Simulation summary

Task: estimate the HSE03 result for Ga5AgZr [P4/mmm].
Answer: calculated VBM–CBM gap 0.0 eV

Task: estimate the r2SCAN result for LiNaSe [F-43m].
Answer: cell volume per atom 22 Å³ per atom

Q: What does HSE06 give for Ga5As2Sb3 [R-3m]?
A: The formation energy per atom is 0.0 eV per atom.

Q: What does PBEsol give for Sr2FeO2F2 [I4/mmm] (-3.6% uniaxial strain along [110]) (remark: doubtful)?
A: The cell volume per atom is 14 Å³ per atom.

Q: What does PBEsol give for Au6Nb2Ta [R-3m] (under an applied pressure of 2 GPa)?
A: The cell volume per atom is 17 Å³ per atom.

Task: estimate the PBEsol result for CaCuF6 [R-3] (+1.6% biaxial strain in the (0001) plane).
Answer: cell volume per atom 13 Å³ per atom

Task: estimate the PET-OMAD-S (machine-learned potential) result for LiNbO3-type zinc metagermanate [R3c] (-1% [11-20] uniaxial strain).
Answer: cell volume per atom 10 Å³ per atom

Q: What does PET-OMAD-S (machine-learned potential) give for SrBaGeSe4 [Pm] (remark: doubtful: the cell and its end members may not have kept one structure)?
A: The ΔH_mix relative to Ba2GeSe4 (P21/m) and Sr2GeSe4 (P21/m) is 8.410 meV/atom.

Q: What does r2SCAN give for Sc2YGaN4 [C2/m]?
A: The electron effective mass is 0.36 m_e.

Q: What does MS-PBEl give for ordered PbSn2Te0.5Se2.5 [C2] (remark: doubtful: it includes the strain energy of another functional's geometry)?
A: The formation energy per atom is -0.4 eV per atom.

Q: What does PBEsol give for CoNi2Pd [R-3m]?
A: The polycrystalline longitudinal elastic wave velocity vl is 5.894 km s⁻¹, the polycrystalline transverse sound velocity is 3.113 km s⁻¹ and the elastic-constant Debye temperature TD is 457.2 K.

Q: What does PBEsol give for Co3WSi4 [R3]?
A: The bulk modulus B0 is 216 GPa.